Computed values

When a surface Cu atom (bonded to 2 H and 8 Cu; 0.1 Å above the adsorbate-free surface's top heavy atom) beside the adsorbed product of the step H2 → H* + H* (H2 dissociates at a bond to H) on clean Cu(100) surface (θ = 0.99 nm⁻²) is calculated with RPBE ΔSCF on r²SCAN+rVV10 geometries (remark: the product may have lower forms), the Cu 2p3/2 core-level binding energy relative to EF (calibrated against one experimental peak) is 932.80 eV and the Cu 2p3/2 binding energy shift relative to the substrate peak is -0.01 eV.
When an isolated Mg adatom on Rh(100) is calculated with transition-state theory on RPBE with r²SCAN+rVV10's prefactor (remark: the same calculation in r2SCAN+rVV10 missed its lab check on barriers), the adatom hop rate per path along the easy diffusion direction at 25 °C is 23000 s⁻¹, the adatom hop rate per path along the easy diffusion direction at 100 °C is 1.1e+06 s⁻¹, the adatom hop rate per path along the easy diffusion direction at 250 °C is 8.7e+07 s⁻¹ and the adatom hop rate per path along the easy diffusion direction at 400 °C is 9.9e+08 s⁻¹.
We ran RPBE//r²SCAN+rVV10 on the removal of one surface atom as SiCl2(g) on initially bare Si(111), with adatoms and rest atoms (2×2), after adsorbing 5.9 HCl per nm² (1.53 nm² cell) (remark: not checked against measurements; a rebuilt layer, which a real surface needn't reach; an upper bound) and found that its lowest removal energy found among the sites, with any ligands supplied by the surface is 1.00 eV.
When zb-AlN with 18.8% of the cations replaced by Be and 6.25% of the N sites left vacant for charge compensation (fully relaxed, single Al39Be9N45 SQS) is calculated with r²SCAN+rVV10 (remark: not checked against measurements), the a-axis length is 4.329 Å.